DFT results

According to GGA-PBEsol, As-site Sn (next to 4 Al) in orthorhombic ordered Ga$_{0.25}$Al$_{0.75}$P$_{0.25}$As$_{0.75}$ in Amm2 (1 in 18) (remark: doubtful: it relaxed to a cell whose proportions differ from the given one's by over 8%) has a substitution energy E$_{sub}$ of 2.48 eV.

According to rVV10, Se-site P (site 6 of 6) in trigonal TaW$_3$Se$_6$Te$_2$ in P3m1 (1 in 18) has a substitution energy E$_{sub}$ of 0.93 eV.

At the r2SCAN+rVV10 level, Sr-site K in cubic Sr$_2$TiRuO$_6$ in Fm$\bar{3}$m (1 in 8) (remark: doubtful: it includes the strain energy of another functional's geometry) shows a substitution energy E$_{sub}$ of 2.98 eV.

According to PET-OMat-S (machine-learned potential), S-site Br (next to 1 Hf and 2 Zr) in a sheet of HfZrTaS$_6$ (1 in 18) has a substitution energy E$_{sub}$ of -0.13 eV.